{"compound": "CsCl-type PdMn", "method": "LDA", "remark": "not the ground state", "total magnetic moment per atom [μB/atom]": 2.15}